When Mn substituting Cu at the metastable Σ5 (310)[001] symmetrical tilt grain boundary of θ-CuAl2 (one solute atom per 0.91 nm²) is calculated with RPBE (remark: not checked against measurements), the segregation energy from a substitutional site in bulk CuAl2 (negative if bound) (most stable site) is -0.11 eV.